A sheet of BiSbTe3 (C2/m) (2 layers) was studied in PBE+D3(BJ), where its mean electron effective mass equals 0.09 electron masses.
The (11-20) surface of RbO3Cl (R3m) (9.1 Å film) was studied in HSE06@PBE, where its theoretical band gap equals 6.54 eV.
WCoSi (Pnma) was studied in DFT (PBEsol), where its lattice constant a equals 6.004 Å, its lattice constant b equals 3.602 Å, its lattice constant c equals 6.850 Å, its density equals 12.14 g/cm³, its mean distance to the nearest neighbour equals 2.340 Å and its shortest distance between two atoms equals 2.251 Å.
Within PET-OMAD-S (machine-learned potential), a neutral Nb vacancy (site 1 of 3) in TaNb3S4Se4 (P3m1) (36-atom cell, from the pure elements) (remark: doubtful: it includes the strain energy of another functional's geometry) is found to have a formation energy of 5.10 eV.
The neutral phosphorus vacancy (VP) (site 2 of 3) in ordered In0.8Al0.2P0.6Sb0.4 (Cm) (30-atom simulation cell) was studied in DFT (PBEsol), where its mean outward shift of the defect site's first shell of neighbours equals -0.421 Å and its largest shift of a host atom equals 0.651 Å.
Within DFT (PBE), the (110) 3C-SiC surface (film thickness: 10.8 Å, termination: H) is found to have an ionization potential of 5.07 eV.
Within r²SCAN+rVV10, the (100) surface of ZrTi3O8 (Cmmm) (9.9 Å film) is found to have an electron affinity of 5.74 eV.
the (001) B1 PbSe surface (d_slab = 9.4 Å) was studied in r2SCAN meta-GGA, where its theoretical smallest direct gap equals 1.078 eV. When bulk PbSe (rocksalt, Fm-3m) is measured, the smallest direct gap is 0.29 eV (300 K, direct).
Within DFT (PBE), VMoCo2Si2 (P-4m2) is found to have a lattice constant a of 3.876 Å and a lattice constant c of 5.487 Å.
In substituting for Zn in YZnGaO4 (R3m) (1 in 4) was studied in MACE-MPA-0 (machine-learned potential), where its substitution energy equals 0.12 eV.
Within MS2, neutral argon at an interstitial site (Ar(i)) in t-LaNbO4 (supercell size: 24 atoms, reference: pure elements) (remark: doubtful: it includes the strain energy of another functional's geometry) is found to have a formation energy of 4.87 eV.
Within MACE-MPA-0 (machine-learned potential), CdInGaSe4 (P222) is found to have a formation energy of -0.60 eV per atom.